Zr4S5SeTe2 (Pm, no. 6), freestanding sheet, layer number N = 1 by HSE06+D3(BJ) -> calculated smallest direct gap 0.664 eV